DFT results

[DFT-HSE06] AlCaSiZn2 [I-4m2, No. 119], (100)-oriented surface, 6.0 Å film: density of states within about 0.2 eV of the Fermi energy = 0.386 states/eV per atom